Computed values

According to r2SCAN, ZrCuSn2 (space group P4/nmm) (remark: −0.56 eV on another face) has an adsorption energy of H by r2SCAN of 0.095 eV.
According to r2SCAN, the (01-18) face of Zr3NbC2N2 (space group R-3m, rhombohedral) has an adsorption energy of H by r2SCAN of -0.19 eV, an adsorption energy of N by r2SCAN of -0.44 eV and an adsorption energy of H less that of N by r2SCAN of 0.25 eV.